Within r2SCAN+rVV10, a slab model of the orthorhombic Pca21 HfO₂ (011) surface (free-standing, 8 cation layers) (polar axis c, with 1 × (NH2⁻ added on the positive face and H⁺ added on the negative face) per 37 Å² cell) (remark: not checked against measurements; sensitive to the arrangement of H) is found to have an electron potential energy in vacuum outside the positive polar surface minus that outside the negative one of 0.96 eV.
Re(C) in zinc blende silicon carbide was studied in DFT (r2SCAN) (remark: the spin is unsure), where its local magnetic moment on the Re atom in charge state 0, within its PAW sphere equals 0.61 μ_B.
A surface O atom (bonded to 3 Zn, and to Si of the adsorbate; 1.6 Å below the adsorbate-free surface's top heavy atom) beside intact adsorbed SiHCl3 on clean a-InGaZnO₄ slab (coverage 0.86 per nm²) was studied in r2SCAN on r2SCAN+rVV10 geometries (remark: one small patch, and a learned potential made the glass; partly dissociated, with a bond stretched by over 18%; at best metastable, as a reacted form is lower), where its ground-state Bader charge of O equals -1.47 e and its final-state Bader charge of O, including the core-hole charge equals -0.90 e.
a neutral He atom interacting with a neutral Ag atom in vacuum (lowest electronic state found, head-on collision, by centre-of-mass energy) was studied in scalar-relativistic LDA (remark: not checked against measurements), where its minimum interatomic separation R_min in a collision at 1000 eV equals 0.2752 Å and its minimum interatomic separation R_min in a collision at 3000 eV equals 0.1552 Å.
the gas-phase reaction GeMe3(iPr) → GeHMe3 + propene was studied in PBE0-D3(BJ) (remark: not checked against measurements), where its ΔH_298K for the reaction equals 113.1 kJ mol⁻¹ and its ΔrS(298 K, 1 bar) equals 164 J/(mol K).
Within DFT (r2SCAN), interstitial H in amorphous In-Zn oxide (In:Zn = 1:2) (charge -1, with H bonded to In at 1.86 Å, In at 1.94 Å, and 2.63 Å from the nearest O) (remark: a learned potential made the glass; this method's wavenumbers just missed their lab check) is found to have a maximum harmonic vibrational wavenumber of H of 1607 cm-1 and a Bader charge on H of -0.46 e.
the aqueous cleavage of the Al-F bond of AlF2(H2O)3-F by HF (3 further explicit waters, etchant at 1 mol/L, a path on which the metal first binds the new group) was studied in LC-ωPBE-D3(BJ)/SMD//B3LYP-D4 (remark: this method missed its lab check; the change with temperature is unreliable; ωB97M-V's barriers on metals are below measured ones), where its log10 k (Eyring, per bond, k in s⁻¹, 80 °C, 1 M etchant) equals 7.4.
Within PBE0-D3(BJ), the gas-phase reaction ScCp3 + NH3 → ScCp2(NH2) + CpH is found to have a size of the imaginary frequency along the reaction coordinate at the transition state of 886 cm-1, a transition-state N-H bond length (bond being broken) of 1.523 Å, a transition-state Sc-C bond length (bond being broken) of 3.704 Å, a d(C-H) of the forming bond in the transition state of 1.281 Å and a d(Sc-N) of the forming bond in the transition state of 2.111 Å.
One impact of a neutral 6.8 eV Xe atom on bare Pt(111) surface (incident at 30° from the normal, on a line that passes 1.53 Å from Pt at the top and 1.72 Å from Pt at the top, slab at 0 K, depths below the host's highest atom, negative above it) was studied in r2SCAN molecular dynamics (remark: one trajectory, not a mean), where its depth of the projectile at t = 122.6 fs equals -1.71 Å, its depth of the projectile at t = 158.6 fs equals -1.96 Å, its depth of the projectile at t = 218.6 fs equals -2.71 Å, its depth of the projectile at t = 248.6 fs equals -3.13 Å, its depth of the projectile at t = 278.6 fs equals -3.54 Å and its depth of the projectile at t = 338.6 fs equals -4.35 Å.
CF₂ adsorbed on the hydroxylated (010) surface of β-Ga₂O₃ bearing 5.8 terminal OH/nm² and 5.8 bridging OH/nm² (coverage 0.73 per nm², intact) was studied in r2SCAN+rVV10 (remark: at best metastable, as a reacted form is lower in r2SCAN+rVV10; a bond of the surface opens), where its net QTAIM charge of the adsorbate equals 0.06 e and its VL shift upon adsorption equals 0.00 eV.
Within CCSD(T)//ωB97X-D3(BJ), the gas-phase dissociative ionization e⁻ + LuBr → Lu⁺ + Br + 2 e⁻ (remark: not checked against measurements; includes a large, rough spin-orbit shift) is found to have a thermochemical threshold at 0 K of 10.14 eV.
Within r2SCAN+rVV10, undoped tetragonal HfO₂ (P42/nmc) with charge-uncompensated vacancies on 3.12% of O sites (clamped to the polar phase's (111) plane at +2% biaxial strain, in its own lowest orientation, Hf32O62 cell) (remark: the tetragonal cell is distorted, and is tetragonal only on average) is found to have an average QTAIM atomic charge of Hf of 2.66 e and an average QTAIM atomic charge of O of -1.37 e.
Within RPBE//rev-vdW-DF2, Mo(CH2CHCH2)Cp(CO)2 adsorbed on Mo(111) (remark: the same calculation in rev-vdW-DF2 missed its lab check; some starts fell apart, so it may be short-lived) is found to have an adsorption energy, with more negative values meaning stronger binding of -1.06 eV and a formation energy referenced to solid Mo and gas-phase CH₄, H₂O and H₂ of 12.66 eV.
Cl on O's site in amorphous In2O3 (at an O site originally bonded to In at 2.05 Å, In at 2.11 Å, In at 2.20 Å, In at 2.23 Å) was studied in DD-PBE0 (remark: a learned potential made the glass; not checked against measurements; one site in one model; the ion has left its site, so it's more like an interstitial near a neutral vacancy), where its (+/-) defect level below the bottom of the conduction band equals -0.71 eV.
An O atom (bonded to 2 In and 2 Zn; 3.03 Å from the defect) at interstitial H (charge -1; as H on metal; nearest metals In at 1.8 Å, In at 2.5 Å, In at 2.9 Å, In at 3.2 Å and Zn at 3.3 Å) in amorphous mixed oxide of indium, gallium and zinc in the atomic proportions 2:1:3 was studied in DFT (r2SCAN) (remark: such values missed their lab check; a learned potential made the glass; usually not the lowest form at this charge), where its electric quadrupole coupling constant C_Q of the O-17 nucleus equals 2.00 MHz and its electric field gradient asymmetry parameter equals 0.39.
Within DFT-PBEsol, C (space group Fd-3m) (under a constant hydrostatic tension of 2 GPa, in tension along [100], other stresses relaxed, stress and strain counted from the hydrostatic state) is found to have a true stress in tension at 15% strain of 131.6 GPa, a true stress in tension at 17.5% strain of 147.8 GPa, a true stress in tension at 20% strain of 161.9 GPa, a true stress in tension at 22.5% strain of 174.2 GPa, a true stress in tension at 25% strain of 184.8 GPa and a true stress in tension at 27.5% strain of 193.5 GPa.
Within r2SCAN-D4//ωB97X-D3(BJ), gaseous Mg(OH)(OMe) (name: hydroxo(methoxo)magnesium) (remark: not checked against measurements) is found to have a first vertical ionization energy of 9.05 eV, an ionization energy (adiabatic) of 8.89 eV, an adiabatic electron affinity EA_ad of 0.49 eV and a vertical detachment energy of the anion of 1.04 eV.
Within B2GP-PLYP-D3(BJ)//ωB97X-D3(BJ), the gas-phase dissociative ionization e⁻ + RhCp(C2H4)(CO) → Rh(C2H4)(CO)⁺ + Cp + 2 e⁻ (remark: not checked against measurements; a ground state's spin is unsure) is found to have a thermochemical threshold at 0 K of 11.29 eV.
Within hybrid DFT (HSE06), Cu on Ga's site in wurtzite GaN (space group P63mc) (charge -1, spin 1/2, about Cs symmetry, nucleus: Ga with 4 N at 1.92 to 1.97 Å, 3.14 Å from the atom with the most spin) (remark: the isotropic part lacks core polarization) is found to have an isotropic hyperfine parameter a(⁶⁹Ga) of -19.7 MHz and a b(⁶⁹Ga) (axial hf term, A∥ = a + 2b) of 0.78 MHz.
Within DFT (r2SCAN), rhombohedral Al₂O₃ (alumina) (space group R3̄c) (corundum-type structure, in tension along [10-11], other stresses relaxed) is found to have an Al-O bond length (most elongated bond of this type) under a tensile strain of 0% of 1.967 Å, an Al-O bond length (most elongated bond of this type) under a tensile strain of 1% of 1.984 Å, an Al-O bond length (most elongated bond of this type) under a tensile strain of 2.5% of 2.010 Å, an Al-O bond length (most elongated bond of this type) under a tensile strain of 5% of 2.064 Å, an Al-O bond length (most elongated bond of this type) under a tensile strain of 7.5% of 2.126 Å and an Al-O bond length (most elongated bond of this type) under a tensile strain of 10% of 2.209 Å.
Interstitial H (charge 0; as H on metal; nearest metals Zn at 1.8 Å, Ga at 2.7 Å, Zn at 2.9 Å, In at 2.9 Å and In at 3.2 Å) in amorphous mixed oxide of indium, gallium and zinc in the atomic proportions 1:1:2 was studied in HSE06 on r2SCAN geometries (remark: not checked against measurements; a learned potential made the glass; the structure isn't a minimum in HSE06; this form is never the stable one in HSE06), where its square root of the second central moment of the full EPR spectrum due to In, Ga and H hyperfine interactions equals 20.7 mT, its standard deviation σ of the entire In, Ga and H hyperfine pattern in ESR after removing the nucleus with the largest contribution equals 4.9 mT and its spin PR (fraction of the ~160-atom supercell) equals 0.027.
Within scalar-relativistic r2SCAN, a neutral B atom interacting with a neutral Co atom in vacuum (lowest electronic state found, relative to the separate atoms) (remark: not checked against measurements) is found to have an interatomic potential energy U(r) at r = 0.35 Å of 769.9 eV, an interatomic potential energy U(r) at r = 0.4 Å of 548.9 eV, an interatomic potential energy U(r) at r = 0.45 Å of 400.7 eV and an interatomic potential energy U(r) at r = 0.5 Å of 294.5 eV.
cubic LiRuGa₂ (space group Fm3̄m) ((110) top surface, current along [1-10], single crystal with fully diffuse surfaces) was studied in r2SCAN + a Boltzmann size-effect model (remark: not checked against measurements; its bulk resistivity comes from a calculation that missed its lab check), where its electrical resistivity at T = 295 K for a square cross-section interconnect line with 5 nm width equals 39.7 μΩ cm, its electrical resistivity at T = 295 K for a square cross-section interconnect line with 10 nm width equals 31.1 μΩ cm and its electrical resistivity at T = 295 K for a square cross-section interconnect line with 20 nm width equals 27.0 μΩ cm.
an isolated pair of neutral S and As atoms (lowest electronic state found, classical scattering by the repulsive part of the potential, by centre-of-mass energy) was studied in scalar-relativistic PBE0 (remark: not checked against measurements), where its diffusion cross section at 100 eV equals 3.54 Å², its diffusion cross section at 300 eV equals 2.04 Å², its diffusion cross section at 1000 eV equals 1.03 Å² and its diffusion cross section at 3000 eV equals 0.487 Å².